Calculated properties

| crystal | symmetry | system | functional | distance from the Er atom to its nearest neighbour, As (charge 0) [Å] | displacement of the Er atom from the lattice site (charge 0) [Å] |
|---|---|---|---|---|---|
| luzonite Ga3AlAs4 | P-43m | Er on Ga's site, an ordered alloy | DD-RSH-CAM | 2.72 | 0.05 |